First-principles data

When a wurtzite Al₀.₆₇Sc₀.₃₃N(0001) capacitor with short-circuited Pt(111) electrodes (8 cation planes thick, ordered alloy with zigzag chains of the rarer cation, fcc Pt strained to fit the film, single domain, with 1/3 F added for each outermost cation at its top interface) is calculated with LDA on r2SCAN+rVV10 geometries (remark: not checked against measurements; an interface reacted; such voltages were far off in lab checks, mostly with the wrong sign), the built-in voltage (top electron barrier minus bottom, at zero displacement field) is -0.43 V.
We ran DD-r2SCAN on substitutional Zn paired with the Cu interstitial in silicon-I (net spin 1 μB at charge 0 and 0 μB at charge -1) and found that its transition level above valence band (0/-1) is 0.36 eV and its transition level below conduction band (0/-1) is 0.79 eV.